Calculated properties

| Compound | Symmetry | Case | Method | Net moment [μB/atom] |
|---|---|---|---|---|
| SnCoIrSc | F-43m | (110) facet, 8.9 Å film | DFT-PBEsol | 0.05 |
| GaAu2Mn | Fm-3m | (110) facet, 6.7 Å film | optPBE-vdW | 1.04 |